Calculated properties

Sc2NiAl [P4/mmm] by HSEsol => calculated bandgap 0.00 eV
SnIrSe4 [C2/m], 2D sheet, 4 layers by HSE06+D3(BJ) => calculated bandgap 0.00 eV
NiRuSc2(110) surface [Fm-3m], 8.9 Å film by HSE => calculated bandgap 0.00 eV
In2Y6C(111) surface [Fm-3m], 11.2 Å film by HSE => calculated bandgap 0.00 eV
Bi4Sc5Se, (001)-oriented slab, about 15 Å thick (on the ordered crystal's own axes), with In for the outermost Bi by optPBE-vdW => calculated bandgap 0.00 eV
GaCo2Ge(110) surface [Fm-3m], 6.1 Å film by HSE12s => calculated bandgap 0.00 eV
Sn4NiLa2 [Amm2] by r²SCAN => calculated bandgap 0.00 eV
CuAgCo2(100) surface [I4/mmm], 7.1 Å film by vdW-DF => calculated bandgap 0.00 eV
CaAuGa [Imm2] by r²SCAN => calculated bandgap 0.00 eV
ZrS2 (zirconium disulphide), (001)-oriented slab, about 13 Å thick by HISS+SOC => calculated bandgap 1.62 eV
BaAs2P(001) surface [C2/m], 13.5 Å film by HSE => calculated bandgap 0.97 eV
BiSrLi(100) surface [P4/nmm], 12.0 Å film by PBEsol+D3 => calculated bandgap 0.28 eV